formula & functional & remark & harmonic vibrational heat capacity per unit mass at 500 K [J g⁻¹ K⁻¹] & harmonic vibrational heat capacity per unit mass at 600 K [J g⁻¹ K⁻¹] \\
\hline
amorphous Ge$_{31}$Sb$_{16}$Se$_{53}$ & r2SCAN+rVV10 & a learned potential made the glass & 0.293 & 0.294 \\